monoclinic magnesium metasilicate (C2/m)
functional: GW (G0W0 from r2SCAN)
theoretical band gap: 7.8 eV
lab value: MgSiO3 (enstatite, Pbca): band gap = 8.8 eV (300 K, normal-incidence specular reflectance)